With r2SCAN+rVV10, we obtain for I4/mcm BaTe2(100) on P63/mmc WSe2(0001) a work of separation (WoS) of 0.285 J/m^2, a d_min (film–substrate) of 3.27 Å and an interfacial dipole energy of 0.192 eV.

Calculations on monoclinic BaBiO3(001) on top of 4H SiC(0001)A with r2SCAN+rVV10 yield a work of separation (WoS) of 3.39 J/m^2, a d_min (film–substrate) of 1.60 Å and an interfacial dipole energy of -0.0704 eV.

Calculations on amorphous Al0.8Ti0.2O1.6 on GaN with dielectric-dependent PBE0 (remark: a learned potential made the glass) yield a calculated insulator band gap of 6.31 eV.

Calculations on Mg3MoO6 (magnesium molybdenum oxide) (#148) with r2SCAN yield a bulk modulus B of 146 GPa.

Calculations on rhombohedral Ni3S2(10-11) on top of cubic BaMoO3(100) with r2SCAN+rVV10 yield a work of separation (WoS) of 1.54 J/m^2, a d_min (film–substrate) of 2.13 Å and a contact potential Vc of 1.44 eV.

Calculations on orthorhombic NdRhO3(001) on top of cubic GaAs(110) with r2SCAN+rVV10 yield a work of separation (WoS) of 1.86 J/m^2, a d_min (film–substrate) of 1.89 Å and an interfacial dipole energy of -0.455 eV.

Calculations on the tetragonal BaTiO3(110)/orthorhombic BaCu2Se2(100) interface with r2SCAN+rVV10 with HSE06 band edges yield a VBM of BaTiO3 relative to BaCu2Se2 of -3.09 eV and a CBM of BaTiO3 relative to BaCu2Se2 of -1.49 eV.

With r2SCAN+rVV10, we obtain for Fm-3m SnTe(100) on P4/nmm BaZrN2(001) a work of separation (WoS) of 0.734 J/m^2, a d_min (film–substrate) of 2.07 Å and an interfacial dipole energy of 1.88 eV.

Calculations on monoclinic ZrSe3(001) on top of HfO2(010) (Pbca) with r2SCAN+rVV10 yield a work of separation (WoS) of 0.401 J/m^2, a d_min (film–substrate) of 2.94 Å and an interfacial dipole energy of -0.769 eV.

Calculations on Cu3Au(111)/SnO2-terminated BaSnO3(001) with r2SCAN+rVV10 yield an interfacial spacing d of 2.07 Å.

Calculations on Fm-3m LaN(100) on Pm-3m BaSnO3(100) with r2SCAN+rVV10 with HSE06 band edges yield a VBM of LaN relative to BaSnO3 of 2.10 eV and a CBM of LaN relative to BaSnO3 of 0.158 eV.

With r2SCAN+rVV10 with HSE06 band edges, we obtain for the tetragonal TlInSe2(100)/rhombohedral KLaTe2(0001) interface a VBM of TlInSe2 relative to KLaTe2 of -1.39 eV and a CBM of TlInSe2 relative to KLaTe2 of -2.41 eV.

With r2SCAN, we obtain for Pt3Ga on an a-SiO2 substrate (remark: a learned potential made the glass) an effective work function of the metal on the dielectric of 4.86 eV, a Φm,vac (separated metal slab) of 5.06 eV and an unrelaxed interfacial separation energy per unit area of 0.232 J/m^2.

With r2SCAN+rVV10, we obtain for rhombohedral Sr2NI(10-11) on top of cubic Si(100) a work of separation (WoS) of 0.694 J/m^2, a d_min (film–substrate) of 2.64 Å and an interfacial dipole energy of -1.08 eV.

With r2SCAN+rVV10, we obtain for cubic GaP(100) on top of cubic PbTiO3(100) a work of separation (WoS) of 1.34 J/m^2, a d_min (film–substrate) of 1.87 Å and an interfacial dipole energy of 0.547 eV.

Calculations on MoSi2N4/MoSeS bilayer with r2SCAN+rVV10 with HSE06 band edges yield a CBM of MoSi2N4 relative to MoSeS of 0.765 eV.